First-principles data

## Mg4Ag3 (space group I4/mmm), (100) surface, 6.6 Å film
HISS results
computed band gap: 0.00 eV

## scandium indium aluminum nitride ScInAl₂N₄ (space group Pmm2), lead dopant on an aluminum site (Pb_Al) (site 1 of 2), on 1 of 8 sublattice sites
LDA results
computed gap between filled and empty levels: 0.000 eV

## Al₂SnI₄Br₂ (space group P1)
SOGGA11 results
remark: doubtful: it includes the strain energy of another functional's geometry
formation energy: -0.63 eV/atom

## intermetallic NiAl (space group P3̄m1), gallium dopant on an aluminum site (Ga_Al) (next to 9 Al and 3 Ni), on 1 of 27 sublattice sites
GGA-PBEsol results
remark: doubtful: the cells may be in different spin or electronic states, so their differences needn't come from the stated change
net spin moment of the cell: 6.241 μB

## iridium boride IrB₂ (space group Pmmn), (001) face, 8.0 Å thin film
HSE results
density of states within about 0.2 eV of the Fermi level: 0.261 states/eV per atom

## Pb2Cd2SnSe5 (space group R-3m), (010) surface, 8.4 Å film
HSE results
electron affinity: 3.47 eV

## V (space group Im3̄m)
WC results
density of states within about 0.4 eV of the Fermi level: 1.665 states/eV per atom

## tantalum niobium carbide Ta₂NbC₃ (space group P3̄m1), (101̄0) face, 5.4 Å thin film
PBEsol+DMFT results
largest lasting moment of a d shell in the paramagnet: 0.020 μB
largest instantaneous moment of a d shell: 1.634 μB
mass enhancement of the quasiparticles: 1.008

## intermetallic AgAl(100) slab (space group P4/nmm), 5.7 Å thin film
r2SCAN+D3(BJ)+SOC results
remark: doubtful: it includes the strain energy of another functional's geometry
surface energy: 1.32 J/m2

## Hf4Ti2CN5 (space group P3m1), neutral Hf vacancy (site 4 of 4), 48-atom cell, from the pure elements
SOGGA results
formation energy: 6.06 eV

## Y₄N₂STe₂(010) slab (space group C2/m), 7.9 Å thin film
HSE results
computed smallest direct gap: 2.276 eV

## iron cobalt silicide FeCo₃Si₄ (space group R3), germanium dopant on a silicon site (Ge_Si) (next to 6 Co, 1 Fe and 6 Si), on 1 of 16 sublattice sites
GGA-PBEsol results
density of states within about 0.4 eV of the Fermi level: 0.616 states/eV per atom
spin polarisation near the Fermi level: -21.04 %
largest spin moment on one atom: 0.405 μB

## BaCa₃Zn₂N₂Sb₂ (space group Pm)
optB88-vdW results
remark: doubtful: it includes the strain energy of another functional's geometry
energy of mixing from Ca2ZnNSb and Ba2ZnNSb in the P21/m structure: 11.34 meV/atom

## copper bismuth selenide Cu₃BiSe₄ (space group Pmn2₁)
GGA-PBEsol results
volume: 22.7 Å³/atom

## iridium nickel oxide IrNiO₄ (space group I4₁md), (110) face, 8.8 Å thin film
GGA-PBEsol results
mean distance to the nearest neighbour: 1.883 Å
distance between the film's outermost nuclei: 8.486 Å
shortest distance between two atoms: 1.851 Å

## silver aluminum telluride AgAlTe₂ (space group P2₁/c)
r²SCAN results
electron effective mass: 0.14 m_e

## W3Mo3Al2 (space group R32), (10-10) surface, 8.1 Å film
HSE results
density of states within about 0.2 eV of the Fermi level: 0.516 states/eV per atom

## intermetallic Ni₂AuGa (space group P4/mmm), germanium dopant on a gallium site (Ge_Ga), on 1 of 8 sublattice sites
r²SCAN results
lattice constant a: 3.810 Å
lattice constant c: 3.566 Å
mean distance from the doped site to its 12 nearest neighbours: 2.627 Å
change in volume per atom: 0.120 %

## Al₅P₂Sb₃(100) slab (space group I4̄m2), 4.2 Å thin film
LDA results
ionization potential: 5.18 eV

## intermetallic Sc₂Zn₂Al (space group P4/mbm)
PET-OMAD-S (machine-learned potential) results
volume: 18.0 Å³/atom

## In₂GeS(110) slab (space group I4̄2d), 8.5 Å thin film
sX-LDA results
computed smallest direct gap: 1.054 eV

## Sc7P3 (space group P63mc)
HSE12s results
density of states within about 0.4 eV of the Fermi level: 0.635 states/eV per atom

## Sc3RhGaAl2Sn2 (space group Amm2), (010) surface, 6.0 Å film
rev-vdW-DF2 results
work function: 3.94 eV

## cobalt technetium chloride CoTcCl₆ (space group P3̄1m)
r2SCAN+rVV10 results
remark: doubtful
computed widest gap near the Fermi level: 1.134 eV
computed gap between filled and empty levels: 1.134 eV

## ScPd2Sn, (10-10) film, about 12 Å thick (on the ordered crystal's own axes), with Pt for the outermost Pd
GGA-PBEsol results
density of states within about 0.2 eV of the Fermi level: 0.668 states/eV per atom

## lithium chromium chloride Li₂CrCl₄ (space group C2/c)
LDA results
remark: not the ground state
largest spin moment on one atom: 3.680 μB

## Ta2CrC3 (space group P-3m1), Hf substituting for Cr, 1 in 8
GGA-PBEsol results
remark: doubtful: two programs disagree under PBEsol
substitution energy: -1.88 eV

## palladium telluride Pd₁₃Te₃ (space group Fd3̄m), selenium dopant on a tellurium site (Se_Te) (site 1 of 2), on 1 of 6 sublattice sites
GGA-PBEsol results
substitution energy: 0.37 eV

## cobalt aluminum germanide Co₂AlGe (space group Fm3̄m), neutral aluminum on the germanium site (Al_Ge), supercell size: 32 atoms
HSE results
density of states within about 0.4 eV of the Fermi level: 0.248 states/eV per atom
spin polarisation near the Fermi level: 6.68 %
net spin moment of the cell: 12.81 μB
largest spin moment on one atom: 1.012 μB

## YTi2Ga2 (space group I4/mmm), (100) surface, 4.0 Å film
HSE results
work function: 3.70 eV

## Ga₃N₂P (space group P3m1), silicon dopant on a gallium site (Si_Ga) (next to 1 N), on 1 of 12 sublattice sites
r²SCAN results
density of states within about 0.4 eV of the Fermi level: 0.114 states/eV per atom

## InAl2As2Sb (space group P3m1), neutral Sb vacancy (next to 1 Al and 3 In), 48-atom cell
r²SCAN results
remark: doubtful
net spin moment of the cell: 0.354 μB
largest spin moment on one atom: 0.050 μB